niobium vanadium palladium phosphide (NbV4Pd4P4) in I4/m, #87 by DFT (PBE) -> magnetization M 0.00 Bohr magnetons per atom
Mn3CoNi8 intermetallic in Pmmm, #47 by DFT (PBEsol) -> magnetization M 1.15 Bohr magnetons per atom
CuV2Se4 in Fd-3m, on the lattice of CuCr2Se4 by DFT (PBEsol) -> magnetization M 0.42 Bohr magnetons per atom
rubidium iron rhodium fluoride (RbFeRhF6) in Imma, #74 by PBE+U -> magnetization M 0.00 Bohr magnetons per atom